ordered SnPtS1.5Se2.5 in P3m1, gallium at the platinum position (next to 6 Se), substitution level 1/6; rVV10; N(E) within ~0.4 eV of EF 0.240 states/eV per atom
Sn2GeSi9 in P3m1, arsenic at the germanium position, substitution level 1/4; HSE06; N(E) within ~0.4 eV of EF 0.128 states/eV per atom
NiAl2O4 in I41/amd; SCAN+rVV10; N(E) within ~0.4 eV of EF 0.430 states/eV per atom; spin polarization near the Fermi level -100 %; largest atomic spin magnetic moment 1.656 μ_B
Zr3AlN in Cmcm; LDA; N(E) within ~0.4 eV of EF 0.636 states/eV per atom